Computed values

MACE-MPA-0 (machine-learned potential) predicts that MoRu₃Ge₄ (space group R3) has a volume of 14.8 Å³ per atom. DFT (LDA) gives Cs₄Cu₃AgO₄ (space group Fmm2) a volume of 23.3 Å³ per atom.